Computed values

bcc Mo(110) with 8.0 C atoms per nm², deposited at random and annealed, mean of 2 samples, 112 Å² surface cell
functional: r2SCAN
remark: not checked against measurements
fraction of reflected electrons that keep their in-plane wavevector: 0.29
fraction of electrons reflected into another band: 0.43

CsCl-structured IrAl(110) dosed with 7.9 F atoms per nm² at random positions and annealed, mean of 2 samples, 101 Å² surface cell
functional: r2SCAN
remark: not checked against measurements; a wider cell would probably scatter more
fraction of reflected electrons that keep their in-plane wavevector: 0.74
fraction of electrons reflected into another band: 0.18

clean, flat fcc Cu(110) surface, 108 Å² surface cell
functional: r2SCAN
remark: not checked against measurements
fraction of reflected electrons that keep their in-plane wavevector: 1
fraction of electrons reflected into another band: 0.00

fcc Rh(100) with 7.8 H atoms per nm², deposited at random and annealed, mean of 2 samples, 116 Å² surface cell
functional: r2SCAN
remark: not checked against measurements
fraction of reflected electrons that keep their in-plane wavevector: 0.78
fraction of electrons reflected into another band: 0.27

Pnma Rh2Si(010) under a thin melt-quenched Al2O3 layer, layer of 50 atoms per nm², mean of 2 samples, 80 Å² surface cell
functional: r2SCAN
remark: not checked against measurements; a learned potential made the layer; a wider cell would probably scatter more
fraction of reflected electrons that keep their in-plane wavevector: 0.61
fraction of electrons reflected into another band: 0.56

Pnma Rh2Si(010) with one adsorbed N atom per cell, 80 Å² surface cell
functional: r2SCAN
remark: not checked against measurements; a wider cell would probably scatter more
fraction of reflected electrons that keep their in-plane wavevector: 0.66
fraction of electrons reflected into another band: 0.53

C54 TiSi2(001) under a thin melt-quenched Ta layer, layer of 26 atoms per nm², mean of 2 samples, 157 Å² surface cell, with a the shortest axis and c the longest
functional: r2SCAN
remark: not checked against measurements; a learned potential made the layer; the bare face reconstructs in this cell; so thin a layer can crystallize, which makes the result depend on the cell
fraction of reflected electrons that keep their in-plane wavevector: 0.26
fraction of electrons reflected into another band: 0.58

CsCl-type RuAl(110) with one adsorbed Si atom per cell, 101 Å² surface cell
functional: r2SCAN
remark: not checked against measurements
fraction of reflected electrons that keep their in-plane wavevector: 0.75
fraction of electrons reflected into another band: 0.33

I4/mmm Pt2Si(112) roughened by a half-monolayer strip of its own atoms between two straight steps, steps about 11.2 Å apart, 91 Å² surface cell
functional: r2SCAN
remark: not checked against measurements
fraction of reflected electrons that keep their in-plane wavevector: 0.59
fraction of electrons reflected into another band: 0.29

fcc Ir(111) with one surface Ir vacancy per cell, 102 Å² surface cell
functional: r2SCAN
remark: not checked against measurements
fraction of reflected electrons that keep their in-plane wavevector: 0.61
fraction of electrons reflected into another band: 0.44

hcp Ru(10-10) with one adsorbed O atom per cell, cut with its top layer 0.78 Å above the next, 92 Å² surface cell
functional: r2SCAN
remark: not checked against measurements
fraction of reflected electrons that keep their in-plane wavevector: 0.73
fraction of electrons reflected into another band: 0.56

Al-terminated CsCl-type NiAl(111) under a thin melt-quenched Al2O3 layer, layer of 51 atoms per nm², mean of 2 samples, 128 Å² surface cell
functional: r2SCAN
remark: not checked against measurements; a learned potential made the layer
fraction of reflected electrons that keep their in-plane wavevector: 0.49
fraction of electrons reflected into another band: 0.14

Si-terminated fluorite NiSi2(111) under a thin melt-quenched Si3N4 layer, layer of 51 atoms per nm², mean of 2 samples, cut with its top layer 0.78 Å above the next (Ni) layer, 151 Å² surface cell
functional: r2SCAN
remark: not checked against measurements; a learned potential made the layer
fraction of reflected electrons that keep their in-plane wavevector: 0.56
fraction of electrons reflected into another band: 0.39

L10 TiAl(111) with one adsorbed H atom per cell, 111 Å² surface cell
functional: r2SCAN
remark: not checked against measurements
fraction of reflected electrons that keep their in-plane wavevector: 0.81
fraction of electrons reflected into another band: 0.04

TiN-capped hcp Ru(0001) with a thin, melt-quenched cap, layer of 43 atoms per nm², mean of 2 samples, 101 Å² surface cell
functional: r2SCAN
remark: not checked against measurements; a learned potential made the layer; so thin a layer can crystallize, which makes the result depend on the cell
fraction of reflected electrons that keep their in-plane wavevector: 0.38
fraction of electrons reflected into another band: 0.47

fcc Al(111) with 16.3 O atoms per nm², deposited at random and annealed, mean of 2 samples, 111 Å² surface cell
functional: r2SCAN
remark: not checked against measurements
fraction of reflected electrons that keep their in-plane wavevector: 0.40
fraction of electrons reflected into another band: 0.09

fcc Al(111) with a thin Ta capping layer prepared by melt-quenching, layer of 29 atoms per nm², mean of 2 samples, 111 Å² surface cell
functional: r2SCAN
remark: not checked against measurements; a learned potential made the layer; so thin a layer can crystallize, which makes the result depend on the cell
fraction of reflected electrons that keep their in-plane wavevector: 0.19
fraction of electrons reflected into another band: 0.12

CoSi₂(100) (CaF2 structure type, Si termination) + 1 adsorbed Cl atom per surface unit of the calculation, 113 Å² surface cell
functional: r2SCAN
remark: not checked against measurements; the bare face reconstructs in this cell
fraction of reflected electrons that keep their in-plane wavevector: 0.45
fraction of electrons reflected into another band: 0.47